DFT results

With PET-OMat-S (machine-learned potential), we obtain for C$_{4}$GeSi$_{4}$Sn (Cm) a wavenumber of the lowest-lying optical phonon at the Brillouin zone centre (negative if imaginary) of 107.1 cm^-1.
Calculations on ZnTlAlSeTe3 (P1) with r²SCAN yield a formation energy per atom of -0.48 eV/atom.
With r²SCAN, we obtain for wurtzite GaSb (P63mc) a highest zone-center phonon frequency of the computed cell of 223.6 cm^-1.
With HSE06, we obtain for GeLaMoO$_{8}$Y (I$\bar{4}$) a highest zone-center phonon frequency of the computed cell of 923.7 cm^-1.
Calculations on Al$_{2}$RhRu (Fm$\bar{3}$m) (cell parameters taken from RuNiAl$_{2}$) with MS1 yield a DOS within ~0.2 eV of E$_{F}$ of 0.240 states/eV per atom and a mean carrier speed at the Fermi energy of 9.526 10⁵ m/s.
Calculations on LaSn$_{2}$Y (P4/mmm) (cell parameters taken from LaYAl$_{2}$) with LDA yield a DOS within ~0.2 eV of E$_{F}$ of 1.281 states/eV per atom and a mean carrier speed at the Fermi energy of 3.102 10⁵ m/s.
With PET-OMat-S (machine-learned potential), we obtain for β-Sn (uniaxial [110] strain of +3%, laterally clamped) a strain energy E$_{s}$ of 5.805 meV atom⁻¹ and a uniaxial stress (tension positive) of 2.090 GPa.
Calculations on ScBiSb2Se2Te4 (Pm) (+0.5% biaxial strain in the (010) plane) with DD-RSH-CAM yield a calculated minimum direct band gap of 1.114 eV.
Calculations on MgFe2O3 (C2/m) (at 1.5 GPa) with PET-OMat-S (machine-learned potential) (remark: not the ground state; doubtful) yield a highest zone-center phonon frequency of the computed cell of 516.9 cm^-1.
Calculations on GaAl4N5 (Immm) (at 6 GPa) with r²SCAN yield a wavenumber of the lowest-lying optical phonon at the Brillouin zone centre (negative if imaginary) of 169.7 cm^-1, a directionally averaged lattice thermal conductivity κ$_{L}$ at 300 K of 37.77 W/mK and an orientation-averaged phonon thermal conductivity at 300 K for isotopically pure material of 38.05 W/mK.
With SG4, we obtain for GaH$_{2}$K (Cmcm) a compression modulus of 20 GPa.
With PBEsol, we obtain for LuO$_{6}$SbSr$_{2}$ (C2/m) an average volume per atom of 13.6 Å3/atom.
Calculations on TiHfCu2Ge4 (P4mm) with r²SCAN yield a DOS within ~0.2 eV of E$_{F}$ of 0.431 states/eV per atom.
Calculations on Ga2Al3PN4 (R3m) with HSE06 yield an average volume per atom of 12.4 Å3/atom.
Calculations on HgIn$_{4}$SeTe$_{2}$ (P2/m) with r²SCAN yield a lattice constant a of 7.247 Å, a b-axis length of 4.352 Å, a unit-cell parameter c of 7.620 Å, a volumetric mass density of 7.276 g/cc, an average nearest-neighbor distance of 2.984 Å and a lattice parameter β (conventional cell) of 109.3 deg.
Calculations on IrNiV (P6$_{3}$/mmc) with r²SCAN yield a wavenumber of the lowest-lying optical phonon at the Brillouin zone centre (negative if imaginary) of 62.43 cm^-1.